DFT results

| Formula | Symmetry | Functional | Width of hyperbolic range [eV] | Mean interband ε2 from 800 to 2500 nm |
|---|---|---|---|---|
| AsSbSr | P21/m | r2SCAN+rVV10 | 0.00 | 24 |
| PS3Sc6Se2 | C2/m | r2SCAN meta-GGA | 0.00 | 28 |
| La2RhPd3Si4 | P-4m2 | r2SCAN meta-GGA | 0.00 | 33 |
| BaMg12 | I4/mmm | r2SCAN meta-GGA | 0.00 | 63 |
| BMg2 | R3m | r2SCAN meta-GGA | 0.43 | 45 |
| SrCa4Ir | Immm | r2SCAN meta-GGA | 0.00 | 25 |
| InZn3 | Cmcm | r2SCAN meta-GGA | 0.00 | 62 |
| CaMgZn | P4/nmm | r2SCAN meta-GGA | 0.00 | 30 |
| Ca3CuRh2 | P4/mmm | r2SCAN meta-GGA | 0.00 | 42 |
| Cu5Ga6 | Immm | r2SCAN meta-GGA | 0.00 | 58 |
| Ag5La3Zn6 | Immm | r2SCAN meta-GGA | 0.00 | 51 |
| titanium (Ti) | Cmcm | r2SCAN meta-GGA | 0.00 | 38 |
| CaPd4P3 | P4/mmm | r2SCAN meta-GGA | 0.00 | 22 |
| Rh3SiY4 | Pmm2 | r2SCAN meta-GGA | 0.00 | 42 |
| CaCu | Cmcm | r2SCAN meta-GGA | 0.00 | 26 |
| ZrNiAl-type AlPdTb | - | r2SCAN meta-GGA | 0.00 | 39 |